compound; symmetry; system; theory; remark; result
3C-SiC; F4̄3m; Na-on-C substitution (Na(C)), q = +2, S = 1/2, Na relaxed off-site, no electron-phonon scattering, defect density 1e20 cm⁻³; PBEsol (partly with r²SCAN force constants) + T-matrix and Boltzmann transport; "the same calculation in r2SCAN missed its lab check on dopants that give free carriers; leaves out scattering by the defect's spin or reorientation; from a small supercell, whose images affect the defect strongly; rough, as an atom is too loosely held to be harmonic"; "mean phonon-defect scattering rate from the mass change alone (2 THz) 0.012 ns⁻¹; mean phonon-defect scattering rate from the mass change alone (3 THz) 0.065 ns⁻¹; mean phonon-defect scattering rate from the mass change alone (4 THz) 0.23 ns⁻¹; mean phonon-defect scattering rate from the mass change alone (6 THz) 1.7 ns⁻¹; mean phonon-defect scattering rate from the mass change alone (8 THz) 8.2 ns⁻¹; mean phonon-defect scattering rate from the mass change alone (12 THz) 5.2 ns⁻¹"
C; Fd3̄m; Be substitutional (Be(C)), defect charge +1, spin moment 3 μ_B, concentration 1·10²⁰ cm⁻³, neglecting scattering by free electrons and holes; PBEsol (partly with r²SCAN force constants) + T-matrix and Boltzmann transport; "the same calculation in r2SCAN missed its lab check on dopants that give free carriers; leaves out scattering by the defect's spin or reorientation; from a small supercell, whose images affect the defect strongly"; "mean phonon-defect scattering rate from the mass change alone (4 THz) 0.0028 ns⁻¹; mean phonon-defect scattering rate from the mass change alone (6 THz) 0.014 ns⁻¹; mean phonon-defect scattering rate from the mass change alone (8 THz) 0.047 ns⁻¹; mean phonon-defect scattering rate from the mass change alone (12 THz) 0.28 ns⁻¹; mean phonon-defect scattering rate from the mass change alone (16 THz) 1.3 ns⁻¹; mean phonon-defect scattering rate from the mass change alone (24 THz) 5.5 ns⁻¹"